First-principles data

amorphous Al2O3 surface with 7.2 F atoms per nm², reaction [C6H7N]* + MoCl5 → [C6H7N]·MoCl5 at a full inhibitor layer of aniline (bound by aniline → aniline*; 0.9 per nm²), 1.11 nm² cell by HSE06-D3(BJ)//r2SCAN+rVV10 (remark: not checked against measurements; one patch of a glass that a learned potential made; the slab has a lower form) -> TS energy relative to separated reactants 0.12 eV, surface reaction barrier starting from the adsorbed state 1.25 eV, adsorbed-product state energy with respect to the isolated reactants -0.63 eV, net reaction energy with reactants and products at infinite separation 1.09 eV
amorphous HfO2 surface with 6.7 F atoms per nm², reaction F* + HfCl4 → Cl* + HfFCl3, 1.19 nm² cell by r2SCAN+rVV10 (remark: this method missed its lab check on barriers; one patch of a glass that a learned potential made; the saddle may be that of another motion; the slab has a lower form) -> TS energy relative to separated reactants -1.13 eV
(2×2)-O/Ru(0001) with 1/4 ML of O at hcp sites, reaction [C2H6N]* + Ru(EtCp)2 → EtCp* + [C2H6N]Ru(EtCp) (Ru(EtCp)2 = bis(ethylcyclopentadienyl)ruthenium) at a full inhibitor layer of (dimethylamino)trimethylsilane (bound by SiMe3(NMe2) → SiC3H9* + C2H6N*; 1.1 per nm²), 1.76 nm² cell by r2SCAN+rVV10 (remark: not checked against measurements; a lower path may exist; a structure isn't fully relaxed; from a constrained structure, not a true saddle) -> TS energy relative to separated reactants 2.44 eV, surface reaction barrier starting from the adsorbed state 3.44 eV
bare W(110), reaction HfCp(OMe)3 → Hf(C5H5)(OMe)2* + OMe* (HfCp(OMe)3 = (cyclopentadienyl)trimethoxohafnium) at a full inhibitor layer of aniline (bound by aniline → C6H6N* + ½ H2; 2.7 per nm²), 1.48 nm² cell by r2SCAN+rVV10 (remark: not checked against measurements; from a constrained structure, not a true saddle) -> TS energy relative to separated reactants 2.15 eV, surface reaction barrier starting from the adsorbed state 3.06 eV, inhibitor-induced shift in transition-state energy (inhibited minus uninhibited surface, each at its best site) 5.46 eV
clean (111) surface of copper, reaction Ru(EtCp)(dmpd) → C14H19Ru* + H* (by C-H scission; Ru(EtCp)(dmpd) = (2,4-dimethylpentadienyl)(ethylcyclopentadienyl)ruthenium) at a full inhibitor layer of acetylacetone (enol) (bound by Hacac → C5H7O2* + ½ H2; 2.7 per nm²), less one molecule per cell,, 1.48 nm² cell by rev-vdW-DF2//r2SCAN+rVV10 (remark: not checked against measurements; the inhibitors move aside, over an unknown barrier) -> TS energy relative to separated reactants 0.78 eV, surface reaction barrier starting from the adsorbed state 1.71 eV, inhibitor-induced shift in transition-state energy (inhibited minus uninhibited surface, each at its best site) 0.44 eV, adsorbed-product state energy with respect to the isolated reactants -0.01 eV
clean (111) surface of platinum, reaction C4H7O* + H2 → butanal + H* at a full inhibitor layer of butanal (bound by butanal → C4H7O* + ½ H2; 5.4 per nm²), 1.67 nm² cell by r2SCAN+rVV10 (remark: this method missed its lab check on layers' densities and losses; a barrierless path may exist; a higher saddle may lie on the way; an unconfirmed saddle) -> TS energy relative to separated reactants 0.44 eV
a-SiO2 (4.1 OH/nm²), reaction Si(OH)(OtBu)3 → C12H27O4Si* + H* (by O-H scission; Si(OH)(OtBu)3 = tris(tert-butoxy)(hydroxy)silane) at a full inhibitor layer of (dimethylamino)trimethylsilane (bound by SiMe3(NMe2) + H* → SiC3H9* + C2H7N; 2.8 per nm²), less one molecule per cell,, 1.45 nm² cell by rev-vdW-DF2//r2SCAN+rVV10 (remark: not checked against measurements; one patch of a glass that a learned potential made; the slab has a lower form) -> TS energy relative to separated reactants 0.95 eV, surface reaction barrier starting from the adsorbed state 1.82 eV, inhibitor-induced shift in transition-state energy (inhibited minus uninhibited surface, each at its best site) 1.13 eV, adsorbed-product state energy with respect to the isolated reactants -0.66 eV
TiN(100) (clean surface), reaction Cu(dmap)2 → Cu(dmap)* + dmap* (Cu(dmap)2 = bis(1-dimethylamino-2-propoxo)copper), 1.78 nm² cell by optB88-vdW//r2SCAN+rVV10 (remark: r2SCAN+rVV10 missed its lab check on barriers; a higher saddle may lie on the way; a lower path may exist; a structure isn't fully relaxed) -> TS energy relative to separated reactants -3.67 eV